First-principles data

diamond cubic Si (space group Fd-3m), N on Si's site next to Pt on Si's site, charge 0, spin 1/2, about C1 symmetry, nucleus: Si with 3 Si at 2.35 to 2.36 Å and 1 Pt at 2.37 Å, 2.37 Å from the atom with the most spin / DD-PBE0 on HSE06 geometries (remark: this charge is never the stable one) / net spin on the atom (in its Voronoi cell): 0.171 electrons